Simulation summary

Calculations on an In atom (bonded to 5 O; to 6 O without the defect; 2.30 Å from the defect) at an O vacancy (charge +2; the missing O was bonded to 1 In and 2 Ga; nearest metals Ga at 2.2 Å, In at 2.3 Å, Ga at 2.7 Å, Ga at 2.9 Å and Ga at 3.3 Å) in amorphous In-Ga oxide (In:Ga = 1:5) with r²SCAN (remark: not checked against measurements; a learned potential made the glass; without the cell's charged background, about 0.2 eV higher per unit of positive charge; with the core hole its sign may differ) yield an initial-state In 1s core-level binding energy shift relative to the In average in the defect-free film of 0.46 eV and an initial-state contribution to the In 1s binding energy shift, referenced to the same atom with no defect present of 0.64 eV.

Calculations on Re on Mg's site in MgO [Fm-3m] (charge +2, spin 3/2, about Oh symmetry, nucleus: Re with 6 O at 2.04 Å, part of the defect and with the most spin) with HSE06 (remark: transition-metal guests' couplings missed their lab check; the orbital term is left out, and may be large) yield an anisotropic ¹⁸⁷Re hyperfine constant b (A∥ = a + 2b) of 0.00 MHz.

With PBEsol ΔSCF on r2SCAN+rVV10 geometries, we obtain for a Cl atom (in CH3AlCl; bonded to Al, and to Ti of the surface) of the adsorbed product of the step AlMe2Cl → AlMeCl* + Me* on pristine TiN(100) (coverage 0.86 × 10¹⁴ cm⁻²) (remark: not checked against measurements; the program warned about the relaxation's electronic state; the product may have lower forms) a core-level Cl 2p3/2 binding-energy shift (relative to Cl bonded to Al in gaseous AlMe2Cl, after adding the adsorbate-free surface's work function) of -2.92 eV.

With r²SCAN, we obtain for a Ga atom (with a share of the trapped electrons; neighbours O at 1.85, 1.89 and 2.01 Å; nearest metal Ga at 2.41 Å; 2.44 Å from the defect) at interstitial H (charge -1; as a hydroxyl; nearest metals Ga at 2.4 Å, Ga at 2.5 Å, Ga at 2.6 Å, Ga at 3.1 Å and Ga at 3.2 Å) in Ga-Zn-O in the amorphous phase (Ga:Zn at. ratio 5:1) (remark: a learned potential made the glass; metals trap two of the electrons; includes a lasting rearrangement of the glass) an additional s electron count in the atom's sphere compared with its defect-free value of 0.15.

Calculations on an O atom (in a molecule with no bond to the surface; bonded to C; one of 6 alike) of intact adsorbed Mo(CO)6 on OH-terminated amorphous InGaZnO4 (6.9 OH nm⁻²) (coverage 0.86 × 10¹⁴ cm⁻²) with r2SCAN ΔSCF on r2SCAN+rVV10 geometries (remark: not checked against measurements; one small patch, and a learned potential made the glass; the surface is metastable, as it has a lower form) yield a core-level O 1s binding-energy shift relative to O bonded to C in gaseous hexacarbonylmolybdenum of -1.09 eV, an initial-state part of the O 1s shift (relative to O bonded to C in gaseous hexacarbonylmolybdenum) of -0.32 eV and a final-state (screening) part of the O 1s shift (relative to O bonded to C in gaseous hexacarbonylmolybdenum) of -0.77 eV.

With r2SCAN+rVV10, we obtain for hydroxylated α-Al2O3(1-102), with 4.1 terminal OH and 4.1 bridging OH per nm², after adsorbing 1.6 HF per nm² (1.22 nm² supercell) (remark: the starting surface has a lower form) a valence band maximum of the slab's upper half relative to vacuum of -6.59 eV and a LUMO level of the upper half of the slab relative to vacuum of -1.24 eV.

Calculations on WF6(ads) → WF5(ads) + F(ads) on tetragonal WSi2(112) (Si termination, Si precoverage 14.5 nm⁻²) (supercell area of 1.24 nm²) with harmonic transition-state theory on r2SCAN+rVV10//rev-vdW-DF2 (remark: the same calculation in rev-vdW-DF2 missed its lab check on clean surfaces' barriers; the search may have missed a lower arrangement of the layer; the saddle is mainly another motion than the bond's breaking; may be too fast, as any rise to the separated fragments isn't counted) yield a log10 of the fraction of gas-phase collisions with the surface that lead to reaction at 300 °C of 0.0.

With rev-vdW-DF2, we obtain for the sublimation Ga2(C5H4N)2(Me)4(s) → Ga2(C5H4N)2(Me)4(g) (C5H4N has SMILES [c-]1ccccn1) (molecular crystal, SG C2/c, 4 f.u./primitive cell, disordered structure treated as ordered) (remark: this method missed its lab check on differences between like compounds; probably too high, as the crystal has no thermal expansion or disorder) a molar entropy of sublimation at T = 298 K and p = 1 bar of 223 J/(mol K).